| formula | space group | system | functional | remark | result |
|---|---|---|---|---|---|
| strontium cobalt copper phosphide Sr₂CoCuP₂ | P6̄m2, no. 187 | - | TM | - | electronic density of states near the Fermi level (within about 0.4 eV) 0.584 states/eV per atom; spin polarization near E_F -45.17 %; maximum local spin moment 0.936 μ_B |
| calcium copper oxide Ca₂CuO₃ | Immm, no. 71 | bismuth replacing copper, 20% Bi-doped | GGA-PBEsol | - | electronic density of states near the Fermi level (within about 0.4 eV) 0.161 states/eV per atom |
| magnesium iridium aluminum boride Mg₂Ir₅AlB₂ | P4/mbm, no. 127 | neutral magnesium antisite on the iridium site (4-fold site), 40-site supercell | r2SCAN+SOC | - | electronic density of states near the Fermi level (within about 0.4 eV) 0.248 states/eV per atom |
| tantalum niobium molybdenum boride Ta₂NbMoB₄ | Amm2, no. 38 | - | HSE | - | electronic density of states near the Fermi level (within about 0.4 eV) 0.259 states/eV per atom |
| niobium platinum silicide Nb₂PtSi₂ | P4/mbm, no. 127 | neutral silicon monovacancy, 30-site supercell | r²SCAN | - | electronic density of states near the Fermi level (within about 0.4 eV) 0.528 states/eV per atom |
| YRhBi2 | C2/m | Au substituting for Rh, 1 in 8 | HSE | doubtful: the cells may differ in a second way, such as a distortion that only some of them made, so their differences needn't come from the stated change | electronic density of states near the Fermi level (within about 0.4 eV) 0.399 states/eV per atom |
| BaVO2H | Pmmm | - | HSE | - | electronic density of states near the Fermi level (within about 0.4 eV) 0.007 states/eV per atom; maximum local spin moment 1.575 μ_B |
| intermetallic Ru₃Pt₄NiAl₄ | Cm, no. 8 | neutral aluminum monovacancy (next to 3 Al, 4 Pt and 3 Ru), 36-site supercell | HSE | - | electronic density of states near the Fermi level (within about 0.4 eV) 0.504 states/eV per atom |